{"formula": "Sc5SbSe4", "sg": "#12", "case": "Cl-on-Se substitution (site 1 of 2), 1/12 substitution", "xc": "r²SCAN+D3(BJ)+SOC", "remark": "doubtful: it includes the strain energy of another functional's geometry", "energy of substitution [eV]": 0.9}